First-principles data

As1 P1 Ru4 Si2 Sr2 (space group Amm2, no. 38), -2% uniaxial strain along [010] / AM05 / N(E) within ~0.2 eV of E$_F$ 0.475 states/eV per atom / energy relative to the unstrained structure 5.813 meV per atom / uniaxial stress (tension positive) -5.241 GPa
ZrRuCoGa (space group F-43m) / PBEsol / N(E) within ~0.2 eV of E$_F$ 0.147 states/eV per atom / arithmetic mean of the Voigt and Reuss shear moduli 89.41 GPa / isotropic Young's modulus in the Voigt–Reuss–Hill (VRH) scheme 233.5 GPa / c$_{11}$ 315.8 GPa / c$_{12}$ 142.6 GPa / c$_{44}$ 91.34 GPa